zinc-blende CdSe in F4̄3m | r2SCAN | ρ: 5.51 g/cm^3 | E_hull (compound itself excluded from the hull): -415 meV atom⁻¹ | cohesive energy Ec: 2.56 eV/atom [experimental value: density = 5.74 g/cm³ (zincblende, 300 K); CdSe (P63mc): cohesive energy = 2.46 eV per atom (Born-Haber cycle)]
Cd2 Cu1 O8 P2 in P1̄ | PBE | ρ: 4.60 g/cm^3 | E_hull (compound itself excluded from the hull): -15 meV atom⁻¹ | cohesive energy Ec: 4.55 eV/atom
Cs1 Li2 N12 Na1 in C2 | r2SCAN | ρ: 2.15 g/cm^3 | E_hull (compound itself excluded from the hull): 79 meV atom⁻¹ | cohesive energy Ec: 4.01 eV/atom
WOsB4 in P-6m2 | r2SCAN | ρ: 12.50 g/cm^3 | cohesive energy Ec: 7.11 eV/atom | electronic density of states at the Fermi level N(EF): 0.29 per eV per atom
I1 N1 Ti1 in P3m1 | r²SCAN+rVV10 | ρ: 5.41 g/cm^3 | E_hull (compound itself excluded from the hull): 453 meV atom⁻¹ | cohesive energy Ec: 4.66 eV/atom
Na2MnCl4 in Pbam | r2SCAN | ρ: 2.56 g/cm^3 | E_hull (compound itself excluded from the hull): 4 meV atom⁻¹ | cohesive energy Ec: 3.40 eV/atom [experimental value: density = 2.53 g/cm³ (Sr2PbO4 type, single crystal, flotation in toluene)]
Br3 Mo1 in P6̄2m | r²SCAN+rVV10 | ρ: 4.86 g/cm^3 | cohesive energy Ec: 3.38 eV/atom [experimental value: Br3 Mo1 (phase not stated): density = 4.89 g/cm³]
AlF3 in Fd-3m, no spin | r2SCAN | ρ: 2.50 g/cm^3 | cohesive energy Ec: 5.41 eV/atom [experimental value: AlF3 (R-3c): cohesive energy = 2067.5 kJ/mol (298 K, standard enthalpy of atomisation); AlF3 (trigonal, R-3c): density = 3.1 g/cm³]
Ga1 Li3 in Fm3̄m | PBE | ρ: 2.35 g/cm^3 | cohesive energy Ec: 2.08 eV/atom | electronic density of states at the Fermi level N(EF): 0.39 per eV per atom
Cu3 In4 N5 Sr8 in Immm | r2SCAN | ρ: 5.26 g/cm^3 | E_hull (compound itself excluded from the hull): -8 meV atom⁻¹ | cohesive energy Ec: 3.61 eV/atom | electronic density of states at the Fermi level N(EF): 0.16 per eV per atom [experimental value: density = 5.26 g/cm³ (orthorhombic, single crystal, calculated from X-ray cell)]
Ca2GdMg2 in I4/mmm | PBE | ρ: 2.95 g/cm^3 | E_hull (compound itself excluded from the hull): 12 meV atom⁻¹ | cohesive energy Ec: 2.17 eV/atom | electronic density of states at the Fermi level N(EF): 1.19 per eV per atom
CsNaBe2O3 in P-1 | r²SCAN+rVV10 | ρ: 3.52 g/cm^3 | cohesive energy Ec: 4.90 eV/atom